First-principles data

Calculations on the reaction Ta(NMe2)5 → Ta(NMe2)4* + NMe2* (Ta(NMe2)5 = pentakis(dimethylamido)tantalum) at a full inhibitor layer of butanethiol (bound by BuSH → C4H9S* + ½ H2; 5.7 per nm²) on bare (0001) face of ruthenium (A = 1.57 nm² per cell) with r2SCAN+rVV10 (remark: not checked against measurements; a surface atom is drawn up, over an unknown barrier; the top may be a constrained point on the way into the layer) yield an apparent barrier (transition state vs. separated reactants) of 6.54 eV and a transition-state energy difference between the inhibited and uninhibited surfaces (inhibited − uninhibited, each at its best site) of 8.86 eV. Calculations on the reaction O-H* + MoO2Cl2 → O-MoO2Cl* + HCl at a full inhibitor layer of benzotriazole (bound by benzotriazole + OH* → C6H4N3* + H2O; 3.6 per nm²), less one molecule per cell, on amorphous Al2O3 with 7.2 OH per 100 Å² of surface (A = 1.11 nm² per cell) with ωB97M-V//r2SCAN+rVV10 (remark: not checked against measurements; one patch of a glass that a learned potential made; the slab has a lower form) yield an apparent barrier (transition state vs. separated reactants) of -0.29 eV, an activation barrier from the adsorbed state of 1.04 eV, a reaction energy with the products still adsorbed, referenced to the separated reactants of -0.53 eV and a ΔE_rxn (separated reactants → separated products) of -0.35 eV.